Simulation summary

We ran LDA on Pt5InP (P4/mmm) and found that its density of states within about 0.2 eV of the Fermi level is 0.173 states/eV per atom.
We ran GGA-PBEsol on O3PtZn (R3c, #161) (remark: doubtful) and found that its static permittivity is 14.8.
We ran MS-B86bl on GePtTi (P-6m2, #187) (remark: doubtful) and found that its mean Fermi velocity is 2.745 10⁵ m/s.
We ran PET-OMat-S (machine-learned potential) on Al5Hf (Cmmm, #65) (uniaxially strained by +2% along [001]) and found that its energy relative to the unstrained cell is 2.458 meV/atom and its uniaxial stress, positive in tension is 2.382 GPa.